According to r2SCAN+rVV10//rev-vdW-DF2, the reaction Ru(Me-amd)2(CO)2* → Ru(CH3NC(CH3)NCH2)(Me-amd)(CO)2* + H* on Ru(0001) precovered with 1.9 Me-amd per nm² (1.59 nm² cell, Me-amd: N,N'-dimethylacetamidinate) (remark: the same calculation in rev-vdW-DF2 missed its lab check on clean surfaces' barriers) has an activation energy (E_a) relative to the adsorbed reactant state of 0.45 eV and a transition-state energy relative to the gas-phase reactant of -3.78 eV.
At the optB88-vdW//rev-vdW-DF2 level, the reaction Rh(hfac)(CO)2* → Rh(CO)2* + hfac* on Rh(111) precovered with 5.7 CO per nm² (1.57 nm² cell, hfac: hexafluoroacetylacetonate) (remark: the same calculation in rev-vdW-DF2 missed its lab check on clean surfaces' barriers; the barrier may be too high, as the path starts above the reactants' lowest state) shows an activation energy (E_a) relative to the adsorbed reactant state of 0.98 eV, a transition-state energy relative to the gas-phase reactant of -1.71 eV and a change in transition-state energy from the clean surface, with both energies relative to the gas of 0.80 eV.